DFT (r2SCAN) run on MgCu4As2 (space group #166) finished: calculated electronic band gap = 0.00 eV
DD-r²SCANH with spin-orbit coupling run on K4CdBeO4 (space group I222) finished: calculated electronic band gap = 4.94 eV